Q: What does DD-PBE0 on HSE06 geometries give for silver on the silicon site (Ag_Si) in alpha-quartz silicon dioxide (spin-1/2 center with charge -2 and roughly C2 symmetry)?
A: The integrated spin density summed over all Ag sites is 0.65 electrons, the integrated spin density summed over all O sites is 0.34 electrons and the integrated spin density summed over all Si sites is 0.01 electrons.